At the HSE06 with spin–orbit coupling level, holes in C8H16Au2N8Zn (space group C2/m) shows a Seebeck coefficient at 300 K (doping 1e+18 per cm³) of 607 μV/K, a Seebeck coefficient at 300 K (doping 1e+19 per cm³) of 409 μV/K, a Seebeck coefficient at 300 K (doping 1e+20 per cm³) of 210 μV/K and a Seebeck coefficient at 300 K (doping 1e+21 per cm³) of 19 μV/K.

At the HSE06 with spin–orbit coupling level, electrons in the conduction band of monoclinic Cs3VO(CO3)(O2)2 (space group Cm, No. 8) (remark: The electrons are so heavy that they may hop rather than move in bands, which the calculation assumes) shows a Seebeck coefficient at 300 K (doping 1e+18 per cm³) of -674 μV/K, a Seebeck coefficient at 300 K (doping 1e+19 per cm³) of -476 μV/K, a Seebeck coefficient at 300 K (doping 1e+20 per cm³) of -280 μV/K and a Seebeck coefficient at 300 K (doping 1e+21 per cm³) of -101 μV/K.

At the HSE06 with spin–orbit coupling level, hole carriers in orthorhombic SrSc2S4 (space group Pnma, No. 62) shows a Seebeck coefficient at 300 K (doping 1e+18 per cm³) of 490 μV/K, a Seebeck coefficient at 300 K (doping 1e+19 per cm³) of 294 μV/K, a Seebeck coefficient at 300 K (doping 1e+20 per cm³) of 118 μV/K and a Seebeck coefficient at 300 K (doping 1e+21 per cm³) of 45 μV/K.

At the HSE06 with spin–orbit coupling level, electrons in Zn2GeO4 (space group R-3) shows a Seebeck coefficient at 300 K (doping 1e+18 per cm³) of -350 μV/K, a Seebeck coefficient at 300 K (doping 1e+19 per cm³) of -166 μV/K and a Seebeck coefficient at 300 K (doping 1e+20 per cm³) of -47 μV/K.